Computed values

compound	symmetry	method	net magnetic moment μ [Bohr magnetons per atom]
FePt2	C2/m	DFT-r2SCAN	1.3
RbGdN4H8	C2/c	DFT-r2SCAN	0.0
Ce2Na4Br9	P-3c1	r²SCAN+U	0.2
GdH3	P63/mmc	DFT-r2SCAN	0.0
CrCo2B4	Immm	DFT-r2SCAN	0.0
CeTeS	Pnma	r²SCAN+rVV10	0.0
TaFeNi14	P4/mmm	DFT-r2SCAN	0.7
ZnMgEuAs2	P3m1	DFT-r2SCAN	1.4